Task: estimate the ωB97X-D3(BJ) result for gaseous Zr(NMe2)3(O2CH) (name: tris(dimethylamido)(formato)zirconium).
Answer: net atomic charge of zirconium in the Hirshfeld scheme 0.67 e, Hirshfeld charge of the most electron-rich dimethylamido ligand -0.15 e, maximum dimethylamido ligand charge (Hirshfeld) -0.10 e and formato ligand Hirshfeld charge -0.28 e